Formula; Symmetry; Theory; Energy of formation [eV per atom]; expt.
K8NaAg7Bi8Cl40; C2, no. 5; HSEsol; -1.25; -
Y3In5O12; Ia-3d, no. 230; r²SCAN; -2.50; -
Pt2Sc2O7; Fd-3m, no. 227; HSE06; -2.02; -
Zr7Pd16Ga8Sn; Fm-3m, no. 225; PBEsol; -0.71; -
rhodochrosite (manganous carbonate); -; r2SCAN+U; -1.85; formation enthalpy -894.1 kJ/mol (298 K)
La2AgSi3; Fmmm, no. 69; r²SCAN; -0.74; -
MgTiN2; I-42d, no. 122; r²SCAN; -1.44; -
ErNiGeH; P-3m1, no. 164; r²SCAN; -0.71; -
Sc7V8MoO32; C2, no. 5; r²SCAN; -2.99; -
half-Heusler TiFeSb; -; r²SCAN; -0.36; -
NiRhAs; P4/nmm, no. 129; r²SCAN; -0.43; -
wurtzite-derived zinc silicon nitride; -; HSE06; -0.88; -